First-principles data

NbRuCo₂ (P4/mmm) (under +1.5% shear between [001] and [110]) was studied in PET-MAD-S 1.6 (machine-learned potential) (remark: without LO-TO splitting), where its top optical phonon equals 253 cm-1. Within PET-MAD-S 1.6 (machine-learned potential), Pb₂Cd₂SeSTe₂ (Pm) (remark: without LO-TO splitting) is found to have a top optical phonon of 193 cm-1.